crystal  space group  method  result
AcNbO4  I41/a  DFT-r2SCAN  elastic stiffness C11 175 GPa; elastic stiffness C12 112 GPa; elastic stiffness C13 71.7 GPa; elastic stiffness C33 148 GPa; elastic stiffness C44 38.9 GPa; elastic stiffness C66 55.0 GPa
tetragonal VMo7  P4/mmm  DFT-r2SCAN  formation enthalpy -0.1 eV atom⁻¹
monoclinic C10H12O4S  P21  r2SCAN+rVV10  pressure coefficient of the band gap dE_g/dP -122 meV/GPa; calculated bandgap volume deformation potential α_V 1.42 eV; calculated hydrostatic deformation potential of the lowest direct gap (dE/d ln V) 1.26 eV; B 11.7 GPa
tetragonal Ti2VAuC  P4/mmm  DFT-r2SCAN  R(450 nm) 49 %; R(550 nm) 53 %; R(633 nm) 51 %; R(650 nm) 51 %